Calculated properties

r2SCAN meta-GGA run on O interstitial in amorphous In-Ga-Zn-O (In:Ga:Zn = 1:4:1), charge -1, with O bonded to Ga at 1.87 Å, In at 2.07 Å (remark: a learned potential made the glass) finished: QTAIM charge of that O atom = -0.89 e
r2SCAN meta-GGA run on interstitial O in amorphous In-Ga-O with an In/Ga atomic ratio of 3/1, charge -1, with O bonded to In at 2.15 Å, In at 2.21 Å, In at 2.29 Å, In at 2.63 Å (remark: a learned potential made the glass) finished: QTAIM charge of that O atom = -0.99 e
r2SCAN meta-GGA run on interstitial O in amorphous In-Zn-O with an In/Zn atomic ratio of 2/1, -1 charge state, O coordinated by two In (2.10, 2.19 Å) and one Zn (2.33 Å) (remark: a learned potential made the glass) finished: QTAIM charge of that O atom = -0.98 e
r2SCAN meta-GGA run on interstitial O in amorphous In-Ga-O with an In/Ga atomic ratio of 2/1, -1 charge state, O coordinated by two Ga (1.98, 2.07 Å) and one In (2.44 Å) (remark: a learned potential made the glass) finished: QTAIM charge of that O atom = -0.99 e